Computed values

Crystal & Space group & System & Theory & Remark & Defect formation energy [eV] \\
\hline
SrLaAg10 & Pmmm & neutral Ag-site vacancy (V_Ag) (site 2 of 5), 24-atom supercell, elemental reference states & DFT-PBEsol & - & 0.9 \\
Cd3ZnSe2Te2 & Pmm2 & neutral Zn-on-Cd antisite (site 3 of 3), 32-atom cell, from the pure elements & DFT-PBEsol & - & 0.0 \\
Y2ScInO & P4/mmm & neutral O-site vacancy (V_O), 30-atom supercell, elemental reference states & MACE-MPA-0 (machine-learned potential) & - & 6.7 \\
SnGe13 & P1 & neutral Sn self-interstitial (Sn_i), supercell of 28 atoms, under tin-rich conditions & r²SCAN+rVV10 & doubtful: a label or description may not fit the structure that was computed & 4.1 \\
SrClBr & P4/nmm & neutral Cl-site vacancy (V_Cl), 24-atom supercell, elemental reference states & PBEsol+D3(BJ) & doubtful: it includes the strain energy of another functional's geometry & 4.8 \\
NbPtS3Se & Pm & neutral S-site vacancy (V_S) (site 3 of 3), 24-atom supercell, elemental reference states & PET-OMAD-S (machine-learned potential) & doubtful: it includes the strain energy of another functional's geometry & 1.4 \\
Rb2KYF6 & P21/c & neutral F-site vacancy (V_F) (site 2 of 3), 40-atom supercell, elemental reference states & vdW-DF2 & doubtful: it includes the strain energy of another functional's geometry & 7.0 \\
Mg2Zn3Se4Te & R3m & neutral antisite Te on the Se sublattice (Te_Se) (site 4 of 4), 40-atom supercell, elemental reference states & DFT-PBEsol & - & 1.0 \\
FeBiO4 & Cmmm & neutral O vacancy (4-fold site), 24-atom cell, from the pure elements & OFR2 & doubtful: it includes the strain energy of another functional's geometry & 0.3 \\
Al5P4As & Cm & neutral F interstitial, 50-atom cell, from the pure elements & DFT-PBEsol & - & -2.2 \\
BaPtZn & P63/mmc & neutral Zn-site vacancy (V_Zn), 24-atom supercell, elemental reference states & DFT-r2SCAN & - & 1.1 \\
Ti3SnH & Pm-3m & neutral Sn-on-Ti antisite, 35-atom cell, from the pure elements & BEEF-vdW & doubtful: it includes the strain energy of another functional's geometry & 1.0 \\
Si6CGe5 & Pm & neutral Ge-site vacancy (V_Ge) (site 5 of 5), 24-atom supercell, elemental reference states & DFT-HSE06 & doubtful: it includes the strain energy of another functional's geometry & 2.7 \\
Hf2TiSnS8 & P3m1 & neutral antisite Ti on the Hf sublattice (Ti_Hf) (site 1 of 2), 36-atom supercell, elemental reference states & r²SCAN+D3(BJ) & - & 1.0 \\
BaO6Br2 & C2/c & neutral O vacancy (site 1 of 3), 36-atom cell, from the pure elements & DFT-HSE06 & doubtful: it includes the strain energy of another functional's geometry & 0.5 \\
In2Ga3N5 & I-4m2 & neutral Cu interstitial, 50-atom cell, from the pure elements & DFT-HSE06 & doubtful: it includes the strain energy of another functional's geometry & 3.8 \\
Ca2CdAs2 & Cmc21 & neutral As-site vacancy (V_As) (6-fold site), 30-atom supercell, elemental reference states & r²SCAN+D3(BJ) & doubtful: it includes the strain energy of another functional's geometry & 2.9 \\
In2PSb & P3m1 & neutral antisite In on the P sublattice (In_P) (site 2 of 3), 36-atom supercell, elemental reference states & DFT-r2SCAN & - & 1.9 \\
VMo2NbS8 & Cm & neutral S-on-Mo antisite (site 2 of 2), 24-atom cell, from the pure elements & r²SCAN+D3(BJ) & - & 5.0 \\
FrRb2Br3 & P-3m1 & neutral Br-site vacancy (V_Br) (next to 3 Fr and 3 Rb), 24-atom supercell, elemental reference states & DFT (LDA) & - & 4.2 \\
Sc3InN4 & Cmmm & neutral N-site vacancy (V_N) (site 1 of 4), 32-atom supercell, elemental reference states & r²SCAN+D3(BJ) & doubtful: it includes the strain energy of another functional's geometry & 3.1 \\
Y8GaGe3Te4 & R-3m & neutral Y-site vacancy (V_Y) (next to 3 Ge and 3 Te), 32-atom supercell, elemental reference states & DFT-PBEsol & - & 4.6 \\
Mg6CuGaO8 & P4/mmm & neutral antisite Cu on the Mg sublattice (Cu_Mg) (site 1 of 3), 32-atom supercell, elemental reference states & DFT-r2SCAN & - & 4.2 \\
Zr6InAl & Pm-3 & neutral Al-site vacancy (V_Al), 32-atom supercell, elemental reference states & SevenNet-l3i5 (machine-learned potential) & - & 2.8 \\